Task: estimate the PBEsol on HSE06 geometries result for the complex formed by interstitial O and an interstitial H atom (Oᵢ–Hᵢ) in α-Al₂O₃ (charge 0, spin 1/2, about C1 symmetry, nucleus: Al with 6 O at 1.84 to 2.06 Å, 1.89 Å from the atom with the most spin) (remark: this charge is never the stable one; the isotropic part lacks core polarization).
Answer: a_iso(²⁷Al) -12.3 MHz and axial hyperfine coupling constant b of ²⁷Al with A∥ = a + 2b 0.80 MHz